DFT results

TaS2, nanosheet by PBE+D3(BJ) => cell parameter a 3.311 Å, mean nearest-neighbour (NN) spacing 2.472 Å, out-of-plane distance between the outermost atoms 3.135 Å